At the BEEF-vdW level, a neutral interstitial B atom (B_i) in Hf3C2Si (space group #194) (36-atom supercell, referenced to the pure elements) (remark: doubtful: it includes the strain energy of another functional's geometry) shows a formation energy of -0.25 eV. According to r2SCAN+rVV10, a W atom occupying a vanadium lattice site (W_V) in B2 VRu (1 out of 16) has a density of states within about 0.4 eV of the Fermi level of 1.275 states/eV per atom. According to PBEsol+DMFT, a Zn atom occupying an Al lattice site (Zn_Al) in La2FeAlO6 (space group #12) (1 out of 4) (remark: not the ground state) has a largest lasting moment of a d shell in the paramagnet of 4.649 μB and a largest instantaneous moment of a d shell of 4.681 μB. At the DFT (r2SCAN) level, a Zr atom occupying a Ti lattice site (Zr_Ti) (12-fold site) in Ti6Ga2P (space group #189) (1 out of 18) shows a density of states within about 0.4 eV of the Fermi level of 0.867 states/eV per atom. According to TM, K3YCl6 (space group #148) has a volume of 31.6 Å³ per atom. According to DFT (r2SCAN), the (001) surface of LaTaO4 (space group #88) (11.5 Å thick) has an ionization potential of 7.12 eV. According to DFT (r2SCAN), YLuHf4C3N3 (space group P2/m) has a density of states within about 0.4 eV of the Fermi level of 0.146 states/eV per atom and an energy of mixing from Y2Hf4C3N3 and Lu2Hf4C3N3 in the P2/m structure of 11.04 meV/atom. At the HSE12s level, the (101) surface of Y5PtAu4 (space group P4/mmm) (10.4 Å film) shows a work function of 3.54 eV. According to DFT-PBEsol, Sc2Ag2CrW3O16 (space group #115) has a volume of 13.2 Å³ per atom. At the DFT-PBEsol level, neutral Ag on the Ni site (Ag_Ni) (4-fold site) in AgNi5Te8 (space group #119) (28-atom simulation cell) shows a density of states within about 0.4 eV of the Fermi level of 0.603 states/eV per atom. According to r2SCAN+D3(BJ), the (100) surface of Pd5Zn2Si (space group #55) (13.4 Å thick) has a work function of 4.49 eV. According to DFT (LDA), graţianite (MnBi2S4) (remark: not the ground state) has a largest spin moment on one atom of 4.428 μB.